First-principles data

Formula; Symmetry; System; Theory; Remark; Result
diamond cubic Si; Fd-3m; substitutional vanadium impurity, total spin moment of 1 μB in the 0 charge state and 2 μB in the -1 charge state; HISS; "the spin is unsure; such barriers missed their lab check, and real ones can be far lower"; "classical thermal barrier for hole capture from the 1D configuration-coordinate model, starting charge state -1 0.52 eV; hole capture barrier from Marcus theory (initial charge state -1) 0.47 eV"
baddeleyite-type HfO2; -; Ni substituting for Hf (Ni_{Hf}), total spin moment of 2 μB in the -2 charge state and 1 μB in the -3 charge state; r2SCAN; "the carrier changes its orbital on the way; one vibration describes it poorly; from an extrapolated curve; such barriers missed their lab check, and real ones can be far lower"; "classical barrier for electron capture at charge state -2 (configuration-coordinate diagram) 0.49 eV; electron capture barrier from Marcus theory (initial charge state -2) 0.34 eV"
β-Si3N4; P63/m; B–H defect pair (B_{Si}–H_{i}), total magnetic moment 1 μB for q = -1 and 0 μB for q = -2, metastable configuration at q = -1; HSE06; "it has rearranged away from the named sites; one charge is never the lowest (negative U); the pair isn't bound at some charges; the carrier changes its orbital on the way; from an extrapolated curve; such barriers missed their lab check, and real ones can be far lower"; classical thermal barrier for hole capture from the 1D configuration-coordinate model, starting charge state -2 0.53 eV
4H-SiC; -; S substituting for Si (S_{Si}), Si(k) site, total magnetization 0 μ_B (q = +2) and 1 μ_B (q = +1); r2SCAN; "the same atoms are lower as another defect; the carrier changes its orbital on the way; such barriers missed their lab check, and real ones can be far lower"; classical thermal barrier for hole capture from the 1D configuration-coordinate model, starting charge state +1 0.08 eV
alpha-quartz SiO2; P3221; Mg on Si's site, net spin 1 μB at charge -1 and 0 μB at charge -2; HISS; "the carrier changes its orbital on the way; from an extrapolated curve; such barriers missed their lab check, and real ones can be far lower"; classical thermal barrier for hole capture from the 1D configuration-coordinate model, starting charge state -2 1.16 eV
α-GaN; -; Ca substituting for Ga (Ca_{Ga}), total spin moment of 1 μB in the 0 charge state and 0 μB in the -1 charge state; HISS; "from an extrapolated curve; such barriers missed their lab check, and real ones can be far lower"; classical thermal barrier for hole capture from the 1D configuration-coordinate model, starting charge state -1 0.01 eV
diamond (C); -; substitutional Ga impurity (Ga_{C}), total spin moment of 2 μB in the +1 charge state and 1 μB in the 0 charge state; HISS; "the carrier changes its orbital on the way; from an extrapolated curve; such barriers missed their lab check, and real ones can be far lower"; classical thermal barrier for hole capture from the 1D configuration-coordinate model, starting charge state 0 0.00 eV
corundum (Al2O3); -; Br substituting for O (Br_{O}), total spin moment of 0 μB in the +1 charge state and 1 μB in the 0 charge state; HSE06; "one charge is never the lowest (negative U); one vibration describes it poorly; from an extrapolated curve; such barriers missed their lab check, and real ones can be far lower"; "classical barrier for electron capture at charge state +1 (configuration-coordinate diagram) 0.82 eV; electron capture barrier from Marcus theory (initial charge state +1) 0.65 eV; hole capture barrier from Marcus theory (initial charge state 0) 2.39 eV"
diamond-cubic Ge; -; substitutional Cu impurity (Cu_{Ge}), total spin moment of 1 μB in the -2 charge state and 0 μB in the -3 charge state; DD-r²SCAN; "from an extrapolated curve; such barriers missed their lab check, and real ones can be far lower"; classical thermal barrier for hole capture from the 1D configuration-coordinate model, starting charge state -3 1.72 eV
bixbyite In2O3; Ia-3; Cu on In's site, on the In site with 6 O neighbours at a mean 2.18 Å, net spin 2 μB at charge 0 and 1 μB at charge -1, in a metastable form at charge -1; DD-r²SCAN; "the host also self-traps holes; from an extrapolated curve; such barriers missed their lab check, and real ones can be far lower"; classical thermal barrier for hole capture from the 1D configuration-coordinate model, starting charge state -1 0.50 eV
β-Ga2O3; C2/m; Te on O's site, on the O site with 3 Ga neighbours at a mean 1.91 Å, net spin 1 μB at charge +1 and 0 μB at charge 0; r2SCAN; "one charge is never the lowest (negative U); such barriers missed their lab check, and real ones can be far lower"; "classical barrier for electron capture at charge state +1 (configuration-coordinate diagram) 0.11 eV; electron capture barrier from Marcus theory (initial charge state +1) 0.14 eV"
InGaZnO4; P2/m; vacant Zn site (Va_{Zn}), cation-ordered cell, M = 0 μB at charge 0, M = 1 μB at charge -1, metastable structure in charge state 0; HSE06; "one charge is never the lowest (negative U); may be a broken-symmetry spin state; the carrier changes its orbital on the way; such barriers missed their lab check, and real ones can be far lower"; classical barrier for electron capture at charge state 0 (configuration-coordinate diagram) 1.19 eV
monoclinic ZrO2; -; Co substituting for Zr (Co_{Zr}), total spin moment of 4 μB in the +1 charge state and 5 μB in the 0 charge state; r2SCAN; "the same atoms are lower as another defect; the spin is unsure; the host also self-traps holes; from an extrapolated curve; such barriers missed their lab check, and real ones can be far lower"; "classical thermal barrier for hole capture from the 1D configuration-coordinate model, starting charge state 0 0.23 eV; hole capture barrier from Marcus theory (initial charge state 0) 0.23 eV"
hafnon (HfSiO4); -; vacant Si site (Va_{Si}), total magnetic moment 4 μB for q = +2 and 3 μB for q = +1, metastable configuration at q = +1; HSE06; "the same atoms are lower as another defect; such barriers missed their lab check, and real ones can be far lower"; "classical thermal barrier for hole capture from the 1D configuration-coordinate model, starting charge state +1 0.08 eV; hole capture barrier from Marcus theory (initial charge state +1) 0.08 eV"